Within DFT-PBEsol, Ba4SrTe5 [R-3m] is found to have a bulk modulus K of 33 GPa. Within MACE-MPA-0 (machine-learned potential), LaLuTa2O8 [C2] is found to have a bulk modulus K of 143 GPa. CdRuF6 [R-3] was studied in DFT-PBEsol, where its bulk modulus K equals 21 GPa. Within PET-OMat-S (machine-learned potential), BaAl2TiO6 [R-3] is found to have a bulk modulus K of 109 GPa. Within PET-OMat-S (machine-learned potential), Mo4C2SiGe [P-6m2] is found to have a bulk modulus K of 215 GPa. Ta2Fe2Ir3Rh [Fmmm] was studied in MACE-MPA-0 (machine-learned potential), where its bulk modulus K equals 278 GPa. In3Al2N3As2 [R3m] was studied in PET-OMat-S (machine-learned potential), where its bulk modulus K equals 83 GPa. Within MACE-MPA-0 (machine-learned potential), HfRuCoAl [F-43m] is found to have a bulk modulus K of 190 GPa. Within MACE-MPA-0 (machine-learned potential), LaMgZn2Al2 [P-3m1] is found to have a bulk modulus K of 65 GPa. Within PET-MAD-S 1.6 (machine-learned potential), CsLiHgTe2 [Cmme] is found to have a bulk modulus K of 14 GPa. Within PET-OMat-S (machine-learned potential), Ti3CoIr2Al6 [Cmmm] is found to have a bulk modulus K of 138 GPa. Within DFT-PBEsol, In3Y2SbTe6 [Cm] is found to have a bulk modulus K of 32 GPa. RbSrAs [P4/nmm] was studied in DFT-PBEsol, where its bulk modulus K equals 19 GPa. SnSi7 [Amm2] was studied in DFT-PBEsol, where its bulk modulus K equals 83 GPa. Within PET-OMAD-S (machine-learned potential), Cu2ZnZrSe4 [I-4] is found to have a bulk modulus K of 67 GPa. Within DFT-HSE06, BaLaPt2Bi2 [P-3m1] is found to have a bulk modulus K of 65 GPa. Within SevenNet-0+D3(BJ) (machine-learned potential), RbScSbH [P3m1] is found to have a bulk modulus K of 22 GPa. Within PET-OMAD-S (machine-learned potential), MgCd3S2Te2 [Pm] is found to have a bulk modulus K of 47 GPa. Within PET-OMAD-S (machine-learned potential), TiTa2B4 [Immm] is found to have a bulk modulus K of 255 GPa. Y2SiTe [P4/mmm] was studied in HSEsol, where its bulk modulus K equals 73 GPa. CaYPdAg [F-43m] was studied in DFT-PBEsol, where its bulk modulus K equals 70 GPa. Within PET-OMAD-S+D3(BJ) (machine-learned potential), HfSe2BrCl [P1] is found to have a bulk modulus K of 31 GPa. Within DFT-PBEsol, Y2CoCuC [P4/mmm] is found to have a bulk modulus K of 118 GPa. Within PET-OMAD-S (machine-learned potential), CsNaSe [P-6m2] is found to have a bulk modulus K of 18 GPa.